Computed values

Compound & Symmetry & System & Method & Volume [Å³/atom] \\
\hline
BaCaMnCoO5 & I4/mmm & +2% axial strain in the [001] direction & MACE-MPA-0 (machine-learned potential) & 13.3 \\